compound  symmetry  system  method  result
Co2 Fe3 Ni1  P4/mmm, No. 123  -3.6% biaxial strain parallel to (001)  DFT-PBEsol  lattice constant a 2.746 Å; lattice constant c 8.829 Å; density 8.580 g/cm³; mean distance to the nearest neighbour 2.429 Å; shortest distance from Co to its first shell of neighbours 2.416 Å; longest distance from Co to its first shell of neighbours 2.978 Å
Co6 Ge6 Ti1  P6/mmm, No. 191  -2% biaxial strain parallel to (11$\bar{2}$0)  DFT-PBEsol  lattice constant a 4.907 Å; lattice constant c 7.488 Å; density 8.755 g/cm³; mean distance to the nearest neighbour 2.379 Å; shortest distance from Ge to its first shell of neighbours 2.336 Å; longest distance from Ge to its first shell of neighbours 2.597 Å